* TiSnS3Se in P3m1, #156, biaxially strained by -3% in the (0001) plane: PBE+D3(BJ) theoretical VBM–CBM gap 0.00 eV
* MgCu2 in P6/mmm, #191: PBEsol (remark: doubtful) DOS near EF (about ±0.2 eV) 0.386 states/eV per atom, Fermi velocity averaged over the Fermi surface 8.803 10⁵ m/s